Compound; System; Functional; Remark; Result
first transition state in the aqueous cleavage of the Ge-Ge bond of Ge(OGeH3)2(GeH3)-GeH3 (a cluster model of germanium under its native oxide) by water; "3 further explicit waters, in pure water, associative path; at this point: Ge-O forms and 2 H transfers"; B3LYP-D4/C-PCM; -; "d(Ge–Ge) for the bond to the leaving group 2.460 Å; abs(ν_imag) 811 cm^-1; internuclear distance of the nascent Ge–O bond 2.057 Å; ∠(incoming group···central atom–leaving group) 86 deg"
fluorinated wurtzite ZnO(10-10) with 11.9 F per nm²; "F atom (in ClF; bonded to Cl) of reacted ClF3 (split into ClF2 (on O and Zn) and F (on Zn)), adsorbed at a surface density of 0.75 × 10¹⁴ per cm²"; r2SCAN on r2SCAN+rVV10 geometries; "the surface is metastable, as it has a lower form; other products may be lower"; ground-state Bader charge of F -0.41 e